PBEsol gives Na substituting for Ca in CaSO4 [P6422] (1 in 6) a calculated widest band gap in the vicinity of the Fermi level of 5.814 eV and a calculated energy gap between occupied and unoccupied states of 0.000 eV.

MS0 gives Zr2Pt2GaBi(110) [I-42d] (4.5 Å thick film) (remark: doubtful: it includes the strain energy of another functional's geometry) a specific surface energy of 1.61 J/m2.

HISS gives a Mo atom occupying a Ti lattice site (Mo_Ti) in TiNbSi [P31m] (substitution level 1/9) a density of states within about 0.4 eV of the Fermi energy of 0.434 states/eV per atom.

r2SCAN gives a Sn atom occupying an In lattice site (Sn_In) (site 2 of 3) in PtIn5 [Fmmm] (substitution level 1/20) (remark: doubtful) an energy of substitution of 0.41 eV.

PBEsol gives TaRuCoGa(110) [F-43m] (4.3 Å thick film) an average nearest-neighbor distance of 2.433 Å, a height difference between the highest and lowest nuclei in the film of 2.417 Å and a minimum interatomic distance of 2.366 Å.

PBEsol gives a neutral Be vacancy in RbBe4As3 [P4/mmm] (32-atom cell, from the pure elements) (remark: doubtful) a formation energy of 0.87 eV.

PBEsol predicts that a Zr atom occupying a Nb lattice site (Zr_Nb) in Nb6RhAu [Pm-3] (substitution level 1/24) has a density of states within about 0.4 eV of the Fermi energy of 0.989 states/eV per atom.

PBEsol+D3(BJ)+SOC predicts that a Na atom occupying an Al lattice site (Na_Al) (1-fold site) in rhombohedral Al4C3 (6.25% Na doping) (remark: doubtful: the moment doesn't fit the electron count, so bands are partly filled on this k-mesh) has a total spin moment per cell of 1.147 μB, a maximum site-projected spin moment of 0.271 μB and a maximum absolute m_orb over all atomic sites of 0.000 μB.

HSE06 predicts that CaNiSb2(100) [P4/nmm] (8.6 Å thick film) has a calculated E_g of 0.00 eV.

r2SCAN predicts that TaW2Mo(110) [P4mm] (6.7 Å thick film) has a specific surface energy of 3.37 J/m2.

PBEsol predicts that Ca5Mg [P-6m2] has a density of states within about 0.4 eV of the Fermi energy of 1.230 states/eV per atom.

OFR2 gives Ba5P3 [P63/mcm] a density of states within about 0.4 eV of the Fermi energy of 0.352 states/eV per atom.

PBEsol predicts that BaMgPdAl(11-20) [R3m] (4.5 Å thick film) has a specific surface energy of 0.81 J/m2.

PBEsol predicts that Sc3InGa4O12 [C2/m] has a volume per atom of 11.1 Å³/atom.

HSE06 gives CaAu2GaAl [I-4m2] a density of states within about 0.2 eV of the Fermi energy of 0.396 states/eV per atom.

PET-MAD-S 1.6 (machine-learned potential) gives HfTiAuN(001) [Cmcm] (6.4 Å thick film) a specific surface energy of 1.90 J/m2.

r2SCAN+D3(BJ) gives a neutral Zn vacancy (14-fold site) in ScCu2Zn10 [P-1] (26-atom cell, from the pure elements) (remark: doubtful: it includes the strain energy of another functional's geometry) a formation energy of 1.28 eV.

r2SCAN predicts that Sr2TiRuO6 [Fm-3m] has a lattice parameter along the a axis of 7.832 Å.

HISS gives Cu2CdSiS2Se2(110) [Fmm2] (8.3 Å thick film) (remark: doubtful: it includes the strain energy of another functional's geometry) a specific surface energy of 0.76 J/m2.

MACE-MPA-0 (machine-learned potential) gives Pb substituting for Bi in CsBiO2 [C2/c] (1 in 8) an energy of substitution of 0.87 eV.

HSE06 gives ScAgGa [P-6m2] a density of states within about 0.4 eV of the Fermi energy of 0.442 states/eV per atom.

HSE06 gives a Se atom occupying a S lattice site (Se_S) (site 2 of 3) in CaPS3 [P21/c] (substitution level 1/24) a lattice parameter along the a axis of 6.611 Å, a b of 7.324 Å, a lattice parameter c of 11.20 Å, an average distance from the dopant atom to the nearest neighboring atom of 2.176 Å and a lattice volume change on a per-atom basis of 0.587 %.

r2SCAN gives neutral antisite Si on the Mg sublattice (Si_Mg) in MgRuCoSi [F-43m] (32 atoms per supercell) a mean radial displacement of the defect's first coordination shell (positive outward) of -0.098 Å and a greatest distance moved by any host atom of 0.105 Å.

HSE06 gives a sheet of RhGaSe3 a calculated widest band gap in the vicinity of the Fermi level of 1.626 eV and a calculated energy gap between occupied and unoccupied states of 1.626 eV.